{"formula": "the gas-phase dissociation ScCl2(NHtBu) → ScCl2 + NHtBu", "xc": "ωB97M-V//ωB97X-D3(BJ)", "remark": "not checked against measurements; unsure, as CCSD(T) disagrees", "BDE at 0 K [eV]": 4.13}
{"formula": "one zinc atom incorporated on the aluminum sublattice of RuAl at 4.2 Å below the Al/Ru-terminated (110) face", "xc": "r²SCAN+rVV10 on rescaled rev-vdW-DF2 geometries", "remark": "the same calculation in rev-vdW-DF2 missed its lab check on pure metals; the slab may have a lower magnetic state", "substitution energy of Zn for Al relative to bulk Zn and bulk Al [eV]": 1.73}
{"formula": "reaction Cu(hfac)(cod)* → Cu(cod)* + hfac* on Al-terminated θ-CuAl2(001) precovered with 3.8 CH3 per nm²", "case": "1.83 nm² cell, cod: 1,5-cyclooctadiene, hfac: hexafluoroacetylacetonate", "xc": "harmonic transition-state theory on rev-vdW-DF2", "remark": "this method missed its lab check on clean surfaces' barriers; the surface itself rearranges; the search may have missed a lower arrangement of the layer; may be too fast, as any rise to the separated fragments isn't counted", "log₁₀ of the reaction probability per gas-surface collision at 300 °C, without blocking by the layer": 0.0}
{"formula": "Mn in the core of a Σ7 (0001) twist GB in hexagonal close-packed Ru", "case": "substituted for Ru, areal solute concentration 2.26 atoms/nm²", "xc": "LDA + Landauer transport", "remark": "the same calculation in r2SCAN missed its lab check on pure metals' clean boundaries; the functionals differ widely on the added resistance; what a magnetic solute adds depends strongly on the functional; may not be converged", "RA of the spin-up channel alone [fΩ m²]": 1.28, "spin-down RA product [fΩ m²]": 1.39}
{"formula": "hydroxylated m-HfO2(-111) with 2.3 terminal and 2.3 bridging OH groups per nm²", "case": "reaction Fe(CO)5 → Fe(CO)4* + CO (neutral ligand's displacement), surface supercell of 1.31 nm²", "xc": "RPBE//r²SCAN+rVV10", "remark": "not checked against measurements", "transition-state energy relative to the adsorbed state [eV]": 1.51, "transition-state energy relative to the separated reactants [eV]": 2.03, "reverse activation barrier measured from the adsorbed final state [eV]": 0.11, "overall barrier height, largest energy difference between any state and a later, higher one, counting desorption [eV]": 2.03}
{"formula": "CH3OH* → CH3O* + H* on EtCp-precovered Rh(111) (1.9 EtCp/nm²)", "case": "A = 1.57 nm²", "xc": "harmonic transition-state theory on r²SCAN+rVV10//rev-vdW-DF2", "remark": "the same calculation in rev-vdW-DF2 missed its lab check on clean surfaces' barriers; the slab's lower magnetic state isn't used", "log10 k_fwd (s⁻¹) at 200 °C": 6.1, "log10 k_fwd (s⁻¹) at 300 °C": 7.1, "log10 k_fwd (s⁻¹) at 400 °C": 7.8, "log10 of the reverse reaction rate per site in s⁻¹ at unit coverages and 300 °C": 5.5}
{"formula": "interstitial hydrogen near the interface of a HfO2/SiO2 stack on Si0.75Ge0.25(001) strained to the Si lattice", "case": "0.6 Å into the amorphous SiO2 from interface 4, the lower (001) face of Si0.75Ge0.25 against SiO2, bonded to 2 Si at charge +1, bonded to 1 Si at charge -1", "xc": "HSE06 hybrid DFT", "remark": "one site in one model; this method missed its lab check", "defect transition level (0/-1) above E_V of Si0.75Ge0.25 [eV]": 0.58, "energy from the 0/-1 defect transition level up to the Si0.75Ge0.25 CBM [eV]": 0.33, "trap depth below the conduction band of amorphous HfO2, 0/-1 transition [eV]": 1.47}
{"formula": "zircon-type hafnium silicate", "case": "fluorine on the oxygen site neighboring lanthanum on the hafnium site (F(O)–La(Hf)), charge -1, spin 1/2, about Cs symmetry, nucleus: O with 1 Si at 1.64 Å and 2 Hf at 2.08 to 2.18 Å, 1.64 Å from the atom with the most spin", "xc": "DD-PBE0 on HSE06 geometries", "remark": "this charge is never the stable one", "¹⁷O isotropic hyperfine coupling constant [MHz]": -95.6, "¹⁷O dipolar hyperfine coupling T (A∥ = a_iso + 2T) [MHz]": -10.3, "oxygen-17 quadrupole coupling constant (QCC) [MHz]": -2.55, "local spin population from Voronoi analysis [electrons]": 0.073}